DFT results

Formula & Symmetry & Case & Functional & Remark & Result \\
\hline
zircon-type ZrSiO4 & - & platinum-on-silicon substitution, each chemical potential set to the energy per atom of the pure element & hybrid DFT (HSE06) & a hybrid suits this metal reservoir poorly; not checked against measurements & ΔHf (EF = E_VBM + Eg/2) 10.85 eV; energetically most favorable charge state, Fermi level halfway between VBM and CBM -1 e; ΔEf(q = +2) with the Fermi energy at the VBM 8.78 eV; ΔEf(q = +1) with the Fermi energy at the VBM 9.45 eV; ΔEf(q = 0) with the Fermi energy at the VBM 10.99 eV; ΔEf(q = -1) with the Fermi energy at the VBM 14.08 eV \\
ScAl7N8 & Cm, No. 8 & lead-on-scandium substitution, ordered alloy, elemental reference states for all atomic chemical potentials & r2SCAN with HSE06 band edges & not checked against measurements & ΔHf (EF = E_VBM + Eg/2) 6.14 eV; energetically most favorable charge state, Fermi level halfway between VBM and CBM 1 e \\
zinc-blende ZnS & F-43m & Mn on Zn's site, with the pure elements as reservoirs & r2SCAN with HSE06 band edges & not checked against measurements & ΔHf (EF = E_VBM + Eg/2) -0.28 eV; energetically most favorable charge state, Fermi level halfway between VBM and CBM 0.00 e \\
alpha-tellurium dioxide & - & palladium at an interstitial site, each chemical potential set to the energy per atom of the pure element & r2SCAN with HSE06 band edges & a lower state may be missing; not checked against measurements & ΔHf (EF = E_VBM + Eg/2) 2.40 eV; energetically most favorable charge state, Fermi level halfway between VBM and CBM 1 e \\
2H-molybdenum disulfide & - & magnesium at an interstitial site, each chemical potential set to the energy per atom of the pure element & hybrid DFT (HSE06) & a lower state may be missing; not checked against measurements & ΔHf (EF = E_VBM + Eg/2) -0.05 eV \\
cubic lanthanum oxide & - & silicon at an interstitial site, each chemical potential set to the energy per atom of the pure element & r2SCAN with HSE06 band edges & a lower state may be missing; an unsure finite-size correction; not checked against measurements & ΔHf (EF = E_VBM + Eg/2) -1.85 eV; energetically most favorable charge state, Fermi level halfway between VBM and CBM 4 e \\
InAl3As4 & P-43m, No. 215 & lead-on-indium substitution, ordered alloy, elemental reference states for all atomic chemical potentials & hybrid DFT (HSE06) & not checked against measurements & ΔHf (EF = E_VBM + Eg/2) 1.38 eV; energetically most favorable charge state, Fermi level halfway between VBM and CBM 1 e; ΔEf(q = +1) with the Fermi energy at the VBM 0.31 eV; ΔEf(q = 0) with the Fermi energy at the VBM 1.83 eV; ΔEf(q = -1) with the Fermi energy at the VBM 3.71 eV \\
HfO2 & P42/nmc & Ir on Hf's site, with the pure elements as reservoirs & r2SCAN with HSE06 band edges & not checked against measurements & ΔHf (EF = E_VBM + Eg/2) 10.57 eV; energetically most favorable charge state, Fermi level halfway between VBM and CBM -1 e \\
macedonite (lead titanate) & - & carbon-on-oxygen substitution, Wyckoff 2c, CN = 2 (Ti), d_avg = 1.97 Å, μi = μi(elemental phase) & hybrid DFT (HSE06) & not checked against measurements & ΔHf (EF = E_VBM + Eg/2) 6.12 eV; energetically most favorable charge state, Fermi level halfway between VBM and CBM 4 e; ΔEf(q = +4) with the Fermi energy at the VBM -0.11 eV; ΔEf(q = -2) with the Fermi energy at the VBM 11.06 eV \\
MgZnSe2 & P-4m2, No. 115 & hafnium-on-zinc substitution, ordered alloy, elemental reference states for all atomic chemical potentials & r2SCAN+rVV10 with HSE06 band edges & not checked against measurements & ΔHf (EF = E_VBM + Eg/2) -0.12 eV; energetically most favorable charge state, Fermi level halfway between VBM and CBM 2 e \\
MgZn7Se8 & F-43m, No. 216 & manganese-on-magnesium substitution, ordered alloy, elemental reference states for all atomic chemical potentials & r2SCAN with HSE06 band edges & not checked against measurements & ΔHf (EF = E_VBM + Eg/2) 0.91 eV; energetically most favorable charge state, Fermi level halfway between VBM and CBM 0.00 e \\
rhombohedral BaTiO3 & R3m & Zr on Ti's site, with the pure elements as reservoirs & rev-vdW-DF2 with HSE06 band edges & not checked against measurements & ΔHf (EF = E_VBM + Eg/2) -0.73 eV; energetically most favorable charge state, Fermi level halfway between VBM and CBM 0.00 e \\
InAl3P4 & P-43m, No. 215 & zinc at an interstitial site, ordered alloy, elemental reference states for all atomic chemical potentials & rev-vdW-DF2 with HSE06 band edges & a lower state may be missing; not checked against measurements & ΔHf (EF = E_VBM + Eg/2) 1.98 eV; energetically most favorable charge state, Fermi level halfway between VBM and CBM 2 e \\
YAG (YAG) & - & nickel at an interstitial site, each chemical potential set to the energy per atom of the pure element & rev-vdW-DF2 with HSE06 band edges & a lower state may be missing; not checked against measurements & ΔHf (EF = E_VBM + Eg/2) 4.38 eV; energetically most favorable charge state, Fermi level halfway between VBM and CBM 1 e \\
fluorite ceria & - & calcium-on-cerium substitution, each chemical potential set to the energy per atom of the pure element & r2SCAN with HSE06 band edges & not checked against measurements & ΔHf (EF = E_VBM + Eg/2) 4.79 eV; energetically most favorable charge state, Fermi level halfway between VBM and CBM -2 e \\
cubic strontium titanate & Pm-3m, No. 221 & vanadium-on-strontium substitution, each chemical potential set to the energy per atom of the pure element & r2SCAN with HSE06 band edges & not checked against measurements & ΔHf (EF = E_VBM + Eg/2) 1.91 eV; energetically most favorable charge state, Fermi level halfway between VBM and CBM 3 e \\